DFT results

| Compound | Symmetry | Case | Theory | Result |
|---|---|---|---|---|
| Ba$_{3}$ZnO$_{4}$ | R-3c | - | r²SCAN | volumetric mass density 6.03 g/cm3; decomposition energy (negative if stable) 27 meV atom⁻¹; E$_{coh}$ 4.87 eV per atom |
| Y4AgAs5 | I4/m | - | a learned potential, on a structure that the potential relaxed and DFT didn't | mean atomic volume of the structure optimised with a machine-learned potential and not with DFT 23.61 Å³/atom; formation energy from a machine-learning potential on its own relaxed structure without DFT relaxation -1.226 eV per atom; ML-potential decomposition energy (negative if stable, structure relaxed by the potential and not by DFT) 195 meV atom⁻¹ |
| orthorhombic CaMoO$_{3}$ | - | (101) surface plane | r²SCAN | surface formation energy 1.35 J/m² |
| MgV$_{2}$Si$_{4}$O$_{10}$(OH)F | P1 | - | r2SCAN+U | calculated bandgap energy 2.67 eV |
| FeAl$_{7}$Ta$_{16}$O$_{48}$ | Cmmm | - | r²SCAN | maximum local magnetic moment 3.31 μ_B; magnetic polarization J 0.01 T; energetic preference for ferromagnetism over the lowest-lying alternative ordering -33 meV per magnetic atom |
| MgCdS$_{2}$ | P4$_{1}$2$_{1}$2 | - | HSE | calculated bandgap energy 3.33 eV |
| Zr$_{3}$WRe$_{5}$ | R-3m | (0001) surface plane | r²SCAN | surface formation energy 2.94 J/m² |
| CrAl3C3 | P63/mmc | compare: mixture | PBEsol against the same mixture relaxed again | energy above the competing phase assemblage at the GGA-PBEsol level 98 meV atom⁻¹ |